Calculated properties

crystal  symmetry  case  method  remark  highest optical phonon frequency at Γ [cm-1]  expt.
Ba$_2$MgS$_3$  Immm  -  PBEsol  without LO-TO splitting  255  -
CdIn2S4  I-4  -  PBEsol  without LO-TO splitting  319  CdIn2S4 (spinel, Fd-3m): highest zone-centre phonon 366 cm⁻¹ (single crystal, Raman, A1g mode)
BaSnF6  R-3m  -  PBEsol  without LO-TO splitting  565  -
IGZO (InGaZnO$_4$)  R3m  -  PET-MAD-S 1.6 (machine-learned potential)  without LO-TO splitting  645  -
SrTiSi$_2$O$_7$  Cmcm  -  PBEsol  without LO-TO splitting  1225  -
Hf$_4$PdHg  P4/mmm  -  BLYP  without LO-TO splitting  147  -
CuSc$_2$ZrO  P4/mmm  -  HISS  without LO-TO splitting  546  -
Sc$_3$IrGa$_2$Al$_3$  P$\bar{6}$2m  -  PET-OMat-S (machine-learned potential)  without LO-TO splitting  359  -
InCu  P6$_3$/mmc  -  rev-vdW-DF2  without LO-TO splitting  248  -
BSi2P  I-42d  at 4 GPa  PET-MAD-S 1.6 (machine-learned potential)  without LO-TO splitting  777  -
MoNiAl$_2$  Fm$\bar{3}$m  +2% (001) biaxial strain  MACE-MPA-0 (machine-learned potential)  without LO-TO splitting  323  -
SrCuSn  P4/nmm  -  PET-OMat-S (machine-learned potential)  without LO-TO splitting  155  -
CdSnPAs  I2$_1$2$_1$2$_1$  -  N12  without LO-TO splitting  327  -
CuPt4  I4/m  +1.6% biaxial strain in the (001) plane  r2SCAN  without LO-TO splitting  179  -
Ca$_4$N$_2$ClI  R$\bar{3}$m  -  r2SCAN+D4  without LO-TO splitting  496  -
Sc$_4$HfRu  P4/mmm  -  PBEsol  without LO-TO splitting  288  -